* AsBrPt (P3m1, #156), two-dimensional structure, layer number N = 1: PBE+D3(BJ) cleaving energy 0.42 J/m2
* BrMoP (P6$_3$mc, #186), two-dimensional structure, 3-layer-thick film: PBE+D3(BJ) cleaving energy 1.12 J/m2
* BN (P-6m2), sheet, 2 layers: DFT-LDA cleaving energy 0.16 J/m2
* BiInSe$_3$ (C2/m, #12), two-dimensional structure, layer number N = 1: PBE+D3(BJ) cleaving energy 0.38 J/m2
* NbWS4 (C2/m), sheet, 1 layer: PBE+D3(BJ) cleaving energy 0.57 J/m2
* tantalum(IV) sulfide (TaS$_2$) (R$\bar{3}$m, #166), two-dimensional structure, layer number N = 1: vdW-DF-cx cleaving energy 0.51 J/m2
* Al$_2$SeTe (R3m, #160), two-dimensional structure, 2-layer-thick film: PBE+D3(BJ) cleaving energy 0.27 J/m2
* indium monoiodide (InI) (Cmcm, #63), two-dimensional structure, 2-layer-thick film: rev-vdW-DF2 cleaving energy 0.36 J/m2
* InSbSe$_3$ (C2/m, #12), two-dimensional structure, layer number N = 1: PBE+D3(BJ) cleaving energy 0.41 J/m2
* Mo$_2$S$_3$Se$_3$W (Cm, #8), two-dimensional structure, 2-layer-thick film: MACE-MPA-0+D3(BJ) (machine-learned potential) cleaving energy 0.54 J/m2
* SnO (Pmn21), sheet, 4 layers: PET-OMAD-S+D3(BJ) (machine-learned potential) cleaving energy 0.63 J/m2
* 2H-tin(IV) sulfide (P$\bar{3}$m1, #164), two-dimensional structure, layer number N = 1: PET-OMAD-S+D3(BJ) (machine-learned potential) cleaving energy 0.49 J/m2
* alpha-tin(II) selenide, two-dimensional structure, 2-layer-thick film: rev-vdW-DF2 cleaving energy 0.49 J/m2
* HfSe$_2$Te$_2$Zr (Pm, #6), two-dimensional structure, layer number N = 1: optB88-vdW cleaving energy 0.39 J/m2
* S$_3$Sb$_4$SeTe$_2$ (Pm, #6), two-dimensional structure, 2-layer-thick film: PBE+D3(BJ) (remark: doubtful) cleaving energy 0.39 J/m2
* rhombohedral bismuth triselenide (R$\bar{3}$m, #166), two-dimensional structure, 2-layer-thick film: PBEsol+D3(BJ) cleaving energy 0.76 J/m2
* indium(II) telluride (InTe) (P6$_3$/mmc, #194), two-dimensional structure, 3-layer-thick film: PBE+D3(BJ) cleaving energy 0.30 J/m2
* Bi$_2$S$_3$Sb$_2$Se$_3$ (Cm, #8), two-dimensional structure, 2-layer-thick film: PBE+D3(BJ) cleaving energy 0.40 J/m2
* MoSe$_4$W (Pmma, #51), two-dimensional structure, 4-layer-thick film: optB88-vdW cleaving energy 0.43 J/m2
* brucite MgH2O2 (P-3m1), sheet, 5 layers: MACE-MPA-0+D3(BJ) (machine-learned potential) cleaving energy 0.47 J/m2
* Pt$_2$SSe$_3$ (P2/m, #10), two-dimensional structure, 2-layer-thick film: PBE+D3(BJ) cleaving energy 0.66 J/m2
* MoSTe (Cm), sheet, 1 layer: DFT-LDA cleaving energy 0.25 J/m2
* Bi$_2$Sb$_4$Se$_6$Te$_3$ (C2/m, #12), two-dimensional structure, 2-layer-thick film: DFT-LDA cleaving energy 0.30 J/m2
* WMoSe2Te2 (Pmn21), sheet, 2 layers: PET-MAD-S 1.6+D3(BJ) (machine-learned potential) cleaving energy 0.47 J/m2